Q: What does DFT-r2SCAN give for SnO2 (P6222) (remark: doubtful)?
A: The hole conductivity effective mass (directional harmonic mean) is 6.465 m_e.

Q: What does SCAN give for NbPt (P4/nmm, #129) (keeping the NbCu lattice) (remark: doubtful)?
A: The average vF is 4.943 10⁵ m/s.